RuGa2 [P4/mmm] / PBEsol / mean density of states in a window of roughly ±0.2 eV centred on EF 0.549 states/eV per atom / avg. Fermi velocity vF 4.845 10⁵ m/s / G_Hill 46.08 GPa / polycrystalline Young's modulus (Hill) 123.5 GPa / elastic constant C11 183.2 GPa / elastic constant C12 62.15 GPa
MgCdCo2Te4 [I-4m2] / r²SCAN / mean density of states in a window of roughly ±0.2 eV centred on EF 0.454 states/eV per atom / spin polarization around the Fermi energy 9.08 % / maximum atom-resolved spin moment 1.420 μ_B
monoclinic NbTe2, -1.5% biaxial strain in the (100) plane, other dimensions held / BLYP / mean density of states in a window of roughly ±0.2 eV centred on EF 0.441 states/eV per atom
TiFe2CoNi [P4mm], on the lattice of MnFe2CoNi / r²SCAN / mean density of states in a window of roughly ±0.2 eV centred on EF 0.831 states/eV per atom / spin polarization around the Fermi energy -46.43 % / maximum atom-resolved spin moment 2.798 μ_B
PtBiSe [Pmn21], +0.75% shear strain between [001] and [100] / r²SCAN / mean density of states in a window of roughly ±0.2 eV centred on EF 0.526 states/eV per atom / E(ε) − E(0) 0.105 meV atom⁻¹ / shear component of the stress tensor 0.194 GPa
Sc2InSe [R3m] / MS1 / mean density of states in a window of roughly ±0.2 eV centred on EF 0.618 states/eV per atom / avg. Fermi velocity vF 3.565 10⁵ m/s
Nb2FeIr [P4/mmm], on the lattice of Hf2FeIr / LDA / mean density of states in a window of roughly ±0.2 eV centred on EF 1.087 states/eV per atom / avg. Fermi velocity vF 3.727 10⁵ m/s / spin polarization around the Fermi energy 21.75 % / maximum atom-resolved spin moment 1.977 μ_B
NiAg6 [I4/mmm] / WC (remark: doubtful: the average over energy may be far from the value at the Fermi level itself, and can even change the other way) / mean density of states in a window of roughly ±0.2 eV centred on EF 0.428 states/eV per atom
Y4PdNi2Zn [R-3m] / BEEF-vdW / mean density of states in a window of roughly ±0.2 eV centred on EF 0.765 states/eV per atom
VWS3Se [R3m], on the lattice of NbWS3Se / r2SCAN+D3(BJ) / mean density of states in a window of roughly ±0.2 eV centred on EF 0.182 states/eV per atom / spin polarization around the Fermi energy -48.47 % / maximum atom-resolved spin moment 1.055 μ_B
NaCl-type UAs / PBEsol / mean density of states in a window of roughly ±0.2 eV centred on EF 2.972 states/eV per atom / avg. Fermi velocity vF 1.223 10⁵ m/s / spin polarization around the Fermi energy 71.11 % / G_Hill 36.74 GPa / polycrystalline Young's modulus (Hill) 98.04 GPa / elastic constant C11 281.0 GPa
CaLa3Te4 [Cmmm], on the lattice of SrLa3Te4 / AM05 / mean density of states in a window of roughly ±0.2 eV centred on EF 0.603 states/eV per atom